Computed values

We ran DD-RSH-CAM on a Mg$_{i}$ center in ordered Ga$_{0.5}$Al$_{0.5}$Sb (space group P-4m2, tetragonal) (an ordered alloy) (remark: the guest may have taken a host atom's site) and found that its nearest-neighbour Mg–Sb distance, charge state 0 is 2.67 Å.